Relaxed structures from a DFT study of B on O's site in Zn2SnO4 (P4122)

They can include metastable forms and reference structures, such as a clean host or a free molecule. Learned potentials proposed many of the starting structures, and made any amorphous part.

A periodic cell (BO63Sn16Zn32, net moment 1 μB), relaxed in HSE06 with forces of up to 0.26 eV/Å left:
112
Lattice="6.133 6.133 -8.6148 6.133 -6.133 -8.6148 -6.133 6.133 -8.6148" pbc="T T T"
Zn 4.718 6.121 -23.689
O 4.555 3.179 -21.62
Zn 6.122 4.742 -21.566
O 4.553 6.06 -21.59
O 7.7 3.203 -21.466
Sn 3.083 4.668 -21.484
O 6.183 4.602 -19.452
O 6.172 1.645 -19.394
Sn 7.559 3.132 -19.404
O 2.922 4.522 -19.442
O 2.927 1.551 -19.255
O 9.05 1.604 -19.327
O 2.962 7.697 -19.272
Zn 4.573 4.563 -18.31
O 7.589 0.223 -17.523
O 1.557 0.039 -17.263
Sn 9.221 1.498 -17.276
Zn 6.041 1.553 -17.299
O 1.566 2.905 -17.307
O 7.709 2.929 -17.344
O 1.556 6.194 -17.276
O 1.601 9.047 -17.313
O 10.639 0.072 -17.178
Sn 3.03 1.423 -17.182
Sn 3.055 7.547 -17.214
O 4.562 0.088 -17.131
O 4.521 2.931 -17.126
O 4.528 6.154 -17.149
Zn 1.577 4.564 -16.173
Zn 7.688 4.563 -16.131
Zn 1.537 10.683 -16.133
O 6.08 1.561 -15.152
O 9.304 1.567 -15.212
O 3.206 7.661 -15.154
Zn 4.803 -0.026 -15.067
O -0.086 1.56 -15.121
O 3.182 1.59 -15.132
Sn -1.459 3.043 -15.091
Sn 4.694 3.042 -15.056
O -0.086 4.54 -15.104
Zn -1.43 6.116 -15.115
Zn 4.754 6.101 -15.058
O -0.086 7.665 -15.125
Sn -1.437 9.167 -15.07
O 3.191 4.506 -14.954
O 6.064 4.539 -15.006
O -0.1 10.685 -15.035
O 9.34 -1.632 -14.915
O 6.022 -1.645 -14.848
Zn 7.688 1.523 -13.988
Zn 1.534 1.563 -13.966
Zn 1.544 7.712 -14.04
Zn 0.069 4.679 -13.117
O 4.499 -2.986 -12.987
Sn 3.062 -1.444 -12.951
O 4.578 -0.111 -13.019
O -1.519 3.198 -13.007
O 4.581 3.173 -13.005
O 1.579 6.014 -12.96
O 4.586 6.04 -12.973
O 1.55 -0.092 -12.91
O 7.717 -0.098 -12.854
Sn -3.022 4.667 -12.895
Sn 3.115 4.651 -12.9
Zn 6.17 4.723 -12.914
O -1.489 5.993 -12.928
O 7.737 -2.972 -12.804
Zn 6.121 -1.422 -12.846
O 7.766 3.179 -12.817
O 1.529 3.242 -12.698
Zn 4.668 1.492 -11.894
Zn -1.601 7.672 -11.866
Zn -1.532 1.541 -11.835
Zn 4.596 7.663 -11.842
Zn 1.406 6.356 -11.071
O 2.934 -1.591 -10.889
O 3 4.558 -10.861
Sn 7.567 -3.101 -10.751
O 6.207 -1.594 -10.799
Zn 1.408 0.001 -10.814
Zn 7.537 -0.023 -10.756
O 3.035 1.382 -10.849
Sn 7.605 3.04 -10.761
O -3.145 4.513 -10.833
O 6.247 4.541 -10.816
O 6.199 -4.596 -10.695
O 6.245 1.548 -10.719
O 0.075 1.604 -10.684
Sn 1.644 2.941 -10.628
O 0.363 4.688 -10.131
Zn 4.564 -1.519 -9.701
Zn 4.63 4.565 -9.673
Zn -1.677 4.552 -9.527
B 1.057 5.041 -8.973
O 1.549 -0.003 -8.689
Sn 3.01 1.46 -8.682
Zn 6.124 -4.779 -8.603
O 4.511 0.095 -8.569
Zn -0.034 1.241 -8.649
Zn 6.107 1.376 -8.63
O 4.549 -3.182 -8.54
O -1.57 2.88 -8.483
O 4.593 2.932 -8.514
Zn 1.547 4.218 -7.232
O -0.026 1.564 -6.56
O 3.182 1.584 -6.569
Sn -1.461 3.006 -6.416
O -2.936 4.502 -6.385
O 3.211 -1.598 -6.35
Zn 1.569 1.509 -5.361
O 1.615 -0.099 -4.232
Zn 1.401 -0.017 -2.14

A periodic cell (BO63Sn16Zn32, charge -3), relaxed in HSE06 with forces of up to 0.11 eV/Å left:
112
Lattice="6.133 6.133 -8.6148 6.133 -6.133 -8.6148 -6.133 6.133 -8.6148" pbc="T T T"
Zn 4.752 6.115 -23.692
O 4.572 3.203 -21.613
O 4.547 6.049 -21.608
O 7.729 3.176 -21.453
Sn 3.081 4.68 -21.539
Zn 6.132 4.744 -21.542
Zn 4.522 7.677 -20.512
O 6.202 4.52 -19.471
O 2.942 4.558 -19.465
Sn 7.589 3.052 -19.4
O 2.938 1.602 -19.28
O 6.218 1.56 -19.339
O 9.09 1.589 -19.297
O 2.908 7.725 -19.291
Zn 4.618 4.608 -18.315
O 1.577 0.086 -17.274
O 7.699 0.129 -17.255
O 1.582 2.947 -17.318
O 7.712 2.899 -17.339
O 1.58 6.222 -17.276
O 1.554 9.07 -17.338
O 4.556 0.109 -17.177
O 10.71 0.09 -17.174
Zn 0.001 1.39 -17.223
Zn 6.14 1.398 -17.229
Sn 9.21 1.445 -17.24
Sn 3.064 1.46 -17.221
O 4.574 6.24 -17.186
Sn 3.061 7.613 -17.223
O 4.539 2.957 -17.128
Zn 7.675 4.516 -16.146
Zn 1.549 4.605 -16.142
Zn 1.568 10.695 -16.146
O 3.179 1.606 -15.162
O 9.326 1.597 -15.174
O 3.216 7.718 -15.177
Zn 4.723 0.014 -15.067
O -0.077 1.586 -15.116
O 6.05 1.594 -15.116
Sn -1.457 3.072 -15.076
Sn 4.675 3.075 -15.063
Zn -1.39 6.162 -15.07
O -0.033 7.707 -15.109
Sn -1.435 9.194 -15.086
O 9.396 -1.544 -14.953
O -0.085 4.566 -15.03
O 3.186 4.55 -14.968
O 6.045 4.555 -15.015
Zn 4.712 6.142 -15.046
O -0.048 10.69 -15.015
O 6.03 -1.488 -14.932
Zn 7.682 1.549 -13.998
Zn 1.584 7.681 -14.008
Zn 1.532 1.568 -13.923
O 4.549 -2.936 -13.029
O 4.558 -0.082 -12.987
O -1.625 3.201 -13.036
O 4.55 3.2 -13.018
O 4.55 6.037 -12.956
O -1.58 6.053 -12.96
Sn 3.081 -1.473 -12.95
Zn 6.128 -1.37 -12.906
O 1.582 -0.13 -12.948
O 7.726 -0.066 -12.859
Sn 3.056 4.676 -12.881
Zn 0.007 4.764 -12.928
Zn 6.127 4.77 -12.92
O 1.58 6.063 -12.896
O 7.738 -2.921 -12.811
O 1.576 3.213 -12.782
O 7.71 3.203 -12.832
Zn -1.53 7.684 -11.861
Zn 4.565 1.532 -11.849
O 0.039 1.444 -10.992
O 2.965 -1.649 -10.903
O -3.223 4.559 -10.864
O -0.012 4.631 -10.922
O 2.969 4.652 -10.873
Sn 7.578 -3.055 -10.766
O 6.21 -1.561 -10.802
Zn 1.421 0.004 -10.813
Zn 7.53 0.015 -10.765
O 2.973 1.41 -10.799
O 6.221 1.568 -10.753
Sn 7.556 3.079 -10.771
O 6.199 4.575 -10.82
O 6.212 -4.548 -10.716
Sn 1.344 3.021 -10.679
Zn 1.396 6.077 -10.728
Zn 4.543 -1.507 -9.688
Zn 4.532 4.544 -9.667
Zn -1.527 4.598 -9.701
O 1.622 -0.185 -8.769
O 4.553 0.098 -8.556
Zn 0.072 1.282 -8.632
Sn 2.996 1.435 -8.649
Zn 6.11 1.421 -8.62
B 1.386 2.841 -8.553
O 4.548 -3.185 -8.521
O 4.72 2.955 -8.505
O -1.777 3.051 -8.506
Zn 1.552 4.544 -7.568
Sn -1.354 3.078 -6.507
O 3.185 -1.602 -6.36
O 3.323 1.519 -6.418
O -2.923 4.538 -6.379
O -0.148 1.506 -6.251
Zn 1.608 1.575 -5.437
Sn 3.061 -1.435 -4.306
O 1.578 -0.068 -4.249
Zn -1.549 1.556 -3.27
Zn 1.381 0.003 -2.156

A periodic cell (BO63Sn16Zn32, charge -1), relaxed in HSE06 with forces of up to 0.15 eV/Å left:
112
Lattice="6.133 6.133 -8.6148 6.133 -6.133 -8.6148 -6.133 6.133 -8.6148" pbc="T T T"
Zn 4.781 6.133 -23.685
O 6.119 4.576 -23.614
O 4.6 3.225 -21.593
O 4.575 6.072 -21.589
O 7.778 3.153 -21.458
Sn 3.097 4.707 -21.543
Zn 6.149 4.775 -21.519
Zn 4.522 7.691 -20.504
O 6.229 4.54 -19.458
O 2.924 4.552 -19.488
Sn 7.597 3.06 -19.395
O 2.925 1.606 -19.298
O 6.213 1.581 -19.328
O 9.087 1.582 -19.298
O 2.887 7.738 -19.316
Zn 4.584 4.516 -18.371
O 1.559 0.095 -17.29
O 7.705 0.139 -17.261
O 7.716 2.902 -17.335
O 1.562 2.953 -17.34
O 1.573 6.231 -17.272
Sn 3.048 7.625 -17.266
O 1.565 9.09 -17.345
O 4.535 0.12 -17.178
O 10.713 0.089 -17.173
Zn 6.13 1.407 -17.22
Sn 9.219 1.45 -17.238
Sn 3.041 1.469 -17.232
O 4.469 6.144 -17.185
O 4.52 2.954 -17.119
Zn 1.516 4.591 -16.158
Zn 7.653 4.486 -16.12
O 3.171 1.6 -15.16
O 9.326 1.598 -15.172
O 3.361 7.71 -15.199
Zn 4.709 0.069 -15.053
O -0.074 1.6 -15.104
O 6.048 1.634 -15.114
Sn -1.466 3.075 -15.066
Zn 4.49 6.029 -15.093
O 0.051 7.721 -15.111
Sn -1.365 9.2 -15.057
O 6.031 -1.413 -14.979
Sn 4.647 3.076 -15.047
O -0.079 4.552 -15
O 5.97 4.626 -15.037
Zn -1.273 6.165 -15.013
O 9.457 -1.531 -14.944
O 3.113 4.503 -14.919
Zn 7.684 1.569 -14.001
Zn 1.638 7.647 -13.977
Zn 1.525 1.585 -13.913
Sn 3.11 -1.512 -12.981
O 4.542 -0.077 -12.96
O -1.637 3.209 -13.013
O 4.521 3.186 -12.987
O 4.501 6.041 -12.997
O 7.736 -2.914 -12.86
Zn 6.146 -1.34 -12.943
O 1.626 -0.122 -12.922
O 7.734 -0.049 -12.87
O 7.672 3.243 -12.85
Zn -0.004 4.681 -12.866
Zn 6.1 4.791 -12.937
O -1.558 6.032 -12.917
Sn 3.014 4.607 -12.796
O 1.583 6.035 -12.846
O 1.523 3.169 -12.678
Zn -1.532 7.691 -11.856
Zn 4.57 7.683 -11.883
Zn 4.512 1.531 -11.793
O 2.997 -1.647 -10.923
Zn 1.542 0.001 -10.868
O -3.278 4.596 -10.89
Sn 7.567 -3.06 -10.798
O 6.209 -1.562 -10.84
Zn 7.512 0.017 -10.778
O 0.001 1.405 -10.845
Sn 7.524 3.088 -10.79
O 2.881 4.533 -10.753
O -0.014 4.612 -10.831
O 6.164 4.586 -10.836
O 6.197 -4.545 -10.744
O 6.195 1.573 -10.738
Zn 1.363 6.11 -10.734
O 2.924 1.544 -10.646
Sn 1.258 3.032 -10.477
Zn 4.577 -1.53 -9.69
Zn -1.62 4.66 -9.731
Zn 4.552 4.548 -9.638
Zn -0.001 0.935 -8.876
O 1.607 -0.202 -8.762
Zn 6.128 -4.72 -8.609
Zn 6.108 1.41 -8.624
O -1.699 3.012 -8.608
O 4.56 -3.188 -8.519
O 4.57 0.065 -8.538
Sn 3.027 1.377 -8.521
O 4.654 2.924 -8.486
B 1.325 2.721 -8.133
Zn -4.575 4.593 -7.551
Zn 1.629 4.635 -7.56
O 0.366 1.988 -7.056
Sn -1.334 3.161 -6.616
O 3.168 -1.607 -6.364
O 3.438 1.489 -6.351
O -2.916 4.534 -6.417
Zn 1.72 1.617 -5.433
O -1.506 3.139 -4.529
Sn 3.038 -1.403 -4.331
O 1.538 -0.018 -4.324
Zn 1.352 0.017 -2.163

A periodic cell (BO63Sn16Zn32, charge -2, net moment 1 μB), relaxed in HSE06 with forces of up to 0.15 eV/Å left:
112
Lattice="6.133 6.133 -8.6148 6.133 -6.133 -8.6148 -6.133 6.133 -8.6148" pbc="T T T"
Zn 4.751 6.122 -23.685
O 4.569 3.202 -21.612
O 4.559 6.057 -21.589
O 7.729 3.179 -21.455
Sn 3.083 4.688 -21.528
Zn 6.132 4.741 -21.54
Zn 4.536 7.678 -20.488
O 2.934 4.55 -19.465
O 6.206 4.528 -19.464
Sn 7.582 3.052 -19.397
O 2.934 1.592 -19.286
O 6.212 1.564 -19.338
O 9.079 1.586 -19.294
O 2.909 7.72 -19.29
Zn 4.609 4.588 -18.321
O 1.571 0.081 -17.277
O 7.692 0.145 -17.255
O 1.582 2.941 -17.32
O 7.715 2.918 -17.335
O 1.571 6.218 -17.275
O 1.587 9.075 -17.329
O 4.552 0.089 -17.174
O 10.702 0.087 -17.175
Zn -0.002 1.387 -17.224
Sn 3.061 1.449 -17.23
Zn 6.13 1.402 -17.228
Sn 9.206 1.449 -17.235
O 4.552 6.206 -17.183
Sn 3.066 7.594 -17.23
O 4.541 2.944 -17.131
Zn 7.671 4.523 -16.14
Zn 1.548 4.596 -16.148
Zn 1.553 10.705 -16.147
O 3.188 1.596 -15.169
O 9.327 1.595 -15.169
O 3.225 7.72 -15.179
Zn 4.721 0.018 -15.061
O -0.077 1.583 -15.117
O 6.049 1.59 -15.113
Sn -1.454 3.07 -15.071
Sn 4.676 3.074 -15.063
Zn 4.734 6.142 -15.064
Zn -1.377 6.156 -15.064
O -0.035 7.71 -15.119
Sn -1.438 9.192 -15.083
O 3.185 4.546 -14.973
O -0.083 4.563 -15.029
O 6.043 4.555 -15.014
O -0.056 10.691 -15.017
O 6.015 -1.5 -14.929
O 9.398 -1.536 -14.938
Zn 1.541 1.559 -13.957
Zn 7.682 1.553 -13.996
Zn 1.58 7.683 -14.012
O 4.549 -2.952 -13.029
O 4.548 -0.08 -12.974
O -1.617 3.195 -13.025
O 4.546 3.202 -13.013
O -1.583 6.057 -12.965
O 4.561 6.059 -12.981
Sn 3.074 -1.469 -12.943
Zn 6.126 -1.364 -12.9
O 1.577 -0.113 -12.926
O 7.722 -0.065 -12.856
Sn 3.061 4.688 -12.896
Zn 0.004 4.77 -12.936
Zn 6.126 4.76 -12.92
O 1.584 6.068 -12.896
O 7.731 -2.927 -12.822
O 1.574 3.201 -12.799
O 7.708 3.206 -12.829
Zn -1.538 7.683 -11.858
Zn 4.576 7.682 -11.86
Zn 4.556 1.538 -11.837
O 2.954 -1.635 -10.893
O -3.219 4.556 -10.863
O -0.009 4.628 -10.929
O 2.963 4.628 -10.88
Sn 7.576 -3.065 -10.77
O 6.209 -1.57 -10.809
Zn 1.423 -0.001 -10.811
Zn 7.523 0.011 -10.762
O 2.954 1.447 -10.769
O 0.01 1.459 -10.842
Sn 7.559 3.074 -10.767
O 6.2 4.57 -10.818
O 6.208 -4.554 -10.717
O 6.213 1.569 -10.737
Sn 1.358 3.046 -10.726
Zn 1.386 6.089 -10.734
Zn 4.556 -1.532 -9.694
Zn -1.527 4.591 -9.705
Zn 4.544 4.554 -9.67
O 1.562 -0.123 -8.73
Zn 0.041 1.276 -8.677
O 4.548 0.073 -8.558
Sn 3.011 1.4 -8.618
Zn 6.11 1.409 -8.617
B 1.511 2.95 -8.579
O 4.551 -3.191 -8.52
O 4.677 2.937 -8.513
O -1.637 2.964 -8.53
Zn 1.534 4.611 -7.505
O -0.087 1.539 -6.462
Sn -1.387 3.079 -6.488
O 3.185 -1.604 -6.361
O 3.317 1.512 -6.433
O -2.931 4.531 -6.383
Zn 1.599 1.571 -5.435
Sn 3.061 -1.434 -4.308
O 1.569 -0.064 -4.26
Zn 1.379 0.001 -2.158

A periodic cell (BO63Sn16Zn32, net moment 1 μB), relaxed in HSE06 with forces of up to 0.29 eV/Å left:
112
Lattice="6.133 6.133 -8.6148 6.133 -6.133 -8.6148 -6.133 6.133 -8.6148" pbc="T T T"
Zn 4.763 6.139 -23.692
O 6.093 4.582 -23.627
O 4.583 3.229 -21.611
Sn 3.084 4.71 -21.551
O 4.57 6.078 -21.588
O 7.766 3.171 -21.461
Zn 6.143 4.769 -21.533
Zn 4.553 7.693 -20.476
O 2.921 4.552 -19.495
O 6.223 4.563 -19.461
Sn 7.593 3.076 -19.392
O 2.923 1.604 -19.302
O 6.206 1.599 -19.34
O 9.083 1.593 -19.309
O 2.9 7.731 -19.311
Zn 4.571 4.5 -18.377
O 1.558 0.091 -17.293
O 7.698 0.142 -17.288
O 1.566 2.948 -17.342
O 7.716 2.905 -17.336
O 1.567 6.228 -17.272
Sn 3.043 7.617 -17.262
O 1.564 9.085 -17.343
O 4.541 0.113 -17.182
O 10.705 0.085 -17.176
Zn 6.122 1.421 -17.233
Sn 3.044 1.461 -17.236
Sn 9.219 1.455 -17.249
O 4.455 6.126 -17.173
O 4.523 2.947 -17.123
Zn 1.512 4.584 -16.165
Zn 7.659 4.471 -16.104
O 3.175 1.598 -15.163
O 9.327 1.589 -15.179
O 3.361 7.71 -15.194
Zn 4.706 0.077 -15.057
O -0.072 1.593 -15.107
O 6.052 1.631 -15.122
Sn -1.459 3.067 -15.066
Sn 4.652 3.073 -15.052
Zn 4.476 6.017 -15.086
O 0.038 7.724 -15.116
Sn -1.378 9.199 -15.067
O 9.392 -1.561 -14.972
O 6.034 -1.422 -15.004
O -0.075 4.546 -14.995
O 5.971 4.628 -15.038
Zn -1.268 6.154 -15.006
O 3.112 4.497 -14.925
Zn 7.686 1.569 -14.003
Zn 1.624 7.658 -13.976
Zn 1.531 1.588 -13.933
Sn 3.1 -1.494 -12.98
O 4.54 -0.07 -12.966
O -1.616 3.2 -13.005
O 4.525 3.19 -12.99
O 4.51 6.048 -13.001
O 7.727 -2.918 -12.861
Zn 6.138 -1.343 -12.939
O 1.613 -0.105 -12.911
O 7.721 -0.053 -12.878
Zn 0 4.681 -12.868
Zn 6.104 4.78 -12.935
O -1.555 6.029 -12.915
O 7.68 3.234 -12.85
Sn 3.027 4.623 -12.817
O 1.583 6.039 -12.848
O 1.54 3.174 -12.677
Zn -1.541 7.694 -11.857
Zn 4.523 1.541 -11.802
O 2.989 -1.628 -10.922
Zn 1.526 0.004 -10.868
O -3.26 4.582 -10.88
Sn 7.565 -3.06 -10.797
O 6.207 -1.565 -10.845
Zn 7.512 0.011 -10.778
Sn 7.533 3.083 -10.793
O 2.898 4.537 -10.763
O 0.024 4.599 -10.809
O 6.172 4.578 -10.835
Zn 1.36 6.148 -10.761
O 6.198 -4.548 -10.746
O 0.04 1.485 -10.742
O 6.194 1.572 -10.733
O 2.904 1.577 -10.639
Sn 1.348 3.074 -10.51
Zn 4.585 -1.551 -9.698
Zn -1.608 4.648 -9.726
Zn 4.577 4.551 -9.638
O 1.598 -0.205 -8.755
Zn -0.024 0.891 -8.838
Zn 6.128 -4.725 -8.611
Zn 6.109 1.406 -8.625
O -1.678 2.99 -8.603
O 4.562 -3.193 -8.521
O 4.575 0.047 -8.543
Sn 3.032 1.331 -8.525
O 4.611 2.913 -8.492
B 1.33 2.686 -8.072
Zn -4.587 4.597 -7.556
Zn 1.562 4.701 -7.558
O 0.415 2.029 -7.072
Sn -1.363 3.168 -6.611
O 3.178 -1.612 -6.355
O 3.421 1.483 -6.375
O -2.925 4.544 -6.418
Zn 1.769 1.592 -5.356
O -1.509 3.154 -4.534
Sn 3.049 -1.422 -4.317
O 1.547 -0.038 -4.306
Zn -1.558 1.557 -3.269
Zn 1.356 0.01 -2.159

A periodic cell (BO63Sn16Zn32, charge +2, net moment 1 μB), relaxed in HSE06 with forces of up to 0.32 eV/Å left:
112
Lattice="6.133 6.133 -8.6148 6.133 -6.133 -8.6148 -6.133 6.133 -8.6148" pbc="T T T"
Zn 4.718 6.117 -23.691
O 4.558 3.182 -21.617
Zn 6.126 4.751 -21.553
O 4.557 6.061 -21.583
Sn 3.079 4.673 -21.485
O 7.703 3.21 -21.45
Zn 4.585 7.679 -20.454
O 6.192 1.63 -19.374
Sn 7.563 3.132 -19.391
O 2.925 4.523 -19.447
O 6.188 4.599 -19.429
O 2.93 1.552 -19.265
O 9.049 1.599 -19.315
O 2.962 7.705 -19.271
Zn 4.562 4.564 -18.303
O 1.565 0.038 -17.268
Zn 6.047 1.525 -17.286
Sn 9.218 1.477 -17.266
O 1.569 2.902 -17.315
O 7.709 2.911 -17.333
O 1.574 6.191 -17.277
O 1.597 9.046 -17.311
O 10.635 0.059 -17.187
Sn 3.033 1.427 -17.196
O 4.542 6.168 -17.156
Zn 0.009 7.5 -17.232
Sn 3.06 7.552 -17.214
O 4.557 0.088 -17.138
O 4.527 2.928 -17.127
Zn 1.578 4.557 -16.188
Zn 7.689 4.558 -16.12
Zn 1.536 10.688 -16.134
O 6.071 1.566 -15.152
O 9.306 1.561 -15.211
O 3.21 7.673 -15.152
Zn 4.784 -0.013 -15.059
O -0.093 1.551 -15.133
O 3.187 1.587 -15.145
Sn -1.46 3.036 -15.098
Sn 4.692 3.047 -15.061
O -0.084 4.527 -15.116
Zn -1.396 6.108 -15.093
Zn 4.763 6.112 -15.067
O -0.086 7.673 -15.128
Sn -1.435 9.169 -15.062
O 3.198 4.517 -14.971
O 6.062 4.544 -15.011
O -0.099 10.684 -15.031
O 6.03 -1.628 -14.897
O 9.337 -1.64 -14.921
Zn 1.532 1.534 -14.012
Zn 7.681 1.519 -13.992
Zn 1.549 7.731 -14.044
Zn 0.06 4.703 -13.145
O 4.511 -2.965 -12.983
O 4.565 -0.09 -12.986
O -1.515 3.199 -13.014
O 4.557 3.179 -13.006
O 1.576 6.025 -12.965
O 4.582 6.048 -12.975
Sn 3.062 -1.438 -12.932
Zn 6.126 -1.407 -12.864
O 1.563 -0.067 -12.866
O 7.717 -0.093 -12.853
Sn -3.022 4.662 -12.9
Sn 3.11 4.669 -12.931
Zn 6.169 4.723 -12.917
O -1.494 5.998 -12.931
O 7.734 -2.969 -12.815
O 1.518 3.245 -12.769
O 7.762 3.178 -12.819
Zn 4.663 1.517 -11.877
Zn -1.591 7.677 -11.855
Zn 1.424 6.369 -11.076
O 2.928 -1.572 -10.865
O 2.96 4.554 -10.873
Sn 7.574 -3.101 -10.76
O 6.216 -1.599 -10.811
Zn 1.384 -0.005 -10.785
Zn 7.535 -0.025 -10.757
Sn 1.594 2.992 -10.751
Sn 7.595 3.039 -10.762
O -3.162 4.515 -10.84
O 6.232 4.535 -10.819
O 6.205 -4.593 -10.703
O 3.004 1.496 -10.73
O 6.233 1.549 -10.707
O 0.096 1.643 -10.657
O 0.343 4.668 -10.165
Zn 4.593 -1.567 -9.71
Zn 4.622 4.559 -9.681
Zn -1.726 4.559 -9.515
B 1.07 4.972 -9.022
O 1.468 6.264 -8.842
O 1.56 0.048 -8.671
Zn 6.126 -4.787 -8.614
O 4.57 0.04 -8.562
Zn -0.045 1.278 -8.621
Sn 3.097 1.379 -8.636
O 4.545 -3.209 -8.543
O -1.573 2.891 -8.483
O 4.538 2.915 -8.518
Zn 1.555 4.119 -7.233
O -0.025 1.589 -6.554
O 3.175 1.581 -6.567
O 3.218 -1.597 -6.354
Sn -1.468 3.026 -6.413
O -2.94 4.522 -6.368
Zn 1.558 1.504 -5.343
O 1.616 -0.107 -4.234
Zn -1.526 1.541 -3.228
Zn 1.395 -0.02 -2.141

A periodic cell (BO63Sn16Zn32, charge +5), relaxed in DD-RSH-CAM with forces of up to 0.17 eV/Å left:
112
Lattice="6.133 6.133 -8.6148 6.133 -6.133 -8.6148 -6.133 6.133 -8.6148" pbc="T T T"
Zn 4.726 6.141 -23.696
O 4.521 3.212 -21.662
O 4.55 6.07 -21.587
O 7.716 3.223 -21.464
Zn 6.113 4.756 -21.536
Zn 4.386 7.737 -20.599
O 2.921 4.558 -19.514
O 6.259 1.551 -19.374
Sn 7.591 3.062 -19.416
O 6.259 4.585 -19.429
O 2.955 1.607 -19.277
O 9.106 1.621 -19.298
O 2.895 7.742 -19.317
Zn 4.554 4.555 -18.4
O 1.576 2.939 -17.353
O 7.737 2.885 -17.369
O 1.731 9.131 -17.372
Zn 0.032 1.37 -17.252
Zn 6.148 1.419 -17.264
O 1.589 6.223 -17.307
O 4.528 6.215 -17.273
Sn 3.062 7.543 -17.305
O 10.711 0.079 -17.188
Sn 9.235 1.442 -17.241
Sn 3.067 1.55 -17.22
Zn 0.051 7.497 -17.227
O 4.551 0.17 -17.117
O 4.557 2.986 -17.149
Zn 1.56 4.577 -16.226
Zn 7.819 4.314 -16.073
Zn 1.476 10.716 -16.093
O 3.224 7.805 -15.273
O -0.067 1.553 -15.16
O 9.342 1.604 -15.198
O 3.212 1.683 -15.174
O 6.052 4.711 -15.154
O -0.113 7.737 -15.177
O 6.064 1.669 -15.147
Sn -1.417 3.042 -15.117
Sn 4.709 3.153 -15.121
O -0.056 4.535 -15.109
Zn -1.337 6.115 -15.065
Sn -1.503 9.214 -15.085
O 9.299 -1.577 -14.996
O 6.025 -1.536 -15.015
Zn 4.752 0.093 -15.043
O 3.197 4.61 -14.963
O -0.131 10.684 -15.028
Zn 4.423 6.249 -14.856
Zn 1.557 1.491 -14.077
Zn 7.692 1.564 -14.014
Zn 1.488 7.745 -14.016
Zn 0.042 4.753 -13.16
O -1.537 3.248 -13.06
O 4.54 -2.921 -13.025
Sn 3.071 -1.453 -12.96
O 4.546 -0.076 -13
O 4.546 3.241 -13.044
O -1.511 6.019 -12.957
Zn 6.144 -1.379 -12.911
Sn 9.186 -1.43 -12.938
O 7.707 -0.057 -12.893
O 7.728 3.234 -12.857
Sn -3.037 4.696 -12.944
Sn 3.072 4.676 -12.931
Zn 6.153 4.795 -12.937
O 1.558 6.023 -12.855
O 4.521 6.054 -12.895
O 7.72 -2.911 -12.839
O 1.593 -0.052 -12.816
O 1.532 3.227 -12.8
Zn 4.731 1.541 -11.96
Zn -1.545 7.694 -11.853
O 2.975 -1.632 -10.903
O 6.241 -1.583 -10.851
Sn 1.672 2.968 -10.857
O -3.259 4.54 -10.91
O 2.852 4.553 -10.857
Sn 7.604 -3.063 -10.797
Zn 7.52 -0.013 -10.801
Sn 7.541 3.074 -10.814
O 6.199 4.562 -10.835
Zn 1.593 6.297 -10.834
O 6.249 -4.553 -10.713
Zn 1.575 -0.183 -10.735
O 6.203 1.589 -10.69
O 2.892 1.488 -10.585
O -0.254 2.316 -10.595
Zn 4.65 -1.634 -9.729
Zn 4.64 4.6 -9.658
B -0.292 2.848 -9.334
Zn -2.4 4.815 -9.27
O 0.964 3.246 -8.926
O 1.591 6.228 -8.757
O 1.713 -0.034 -8.699
O -4.423 6.159 -8.689
O 4.672 -0.006 -8.562
Sn 3.206 1.264 -8.569
O -1.449 3.041 -8.63
O 4.556 -3.225 -8.533
O 4.4 2.915 -8.54
Zn 0.094 0.316 -7.874
Zn 1.506 4.771 -7.465
O 3.156 1.578 -6.595
O 3.268 -1.586 -6.37
O -0.129 1.552 -6.413
Sn -1.409 3.098 -6.413
O -2.912 4.533 -6.409
Zn 1.57 1.576 -5.311
O 1.605 -0.087 -4.273
Zn -1.502 1.604 -3.197
Zn 1.381 0.027 -2.19
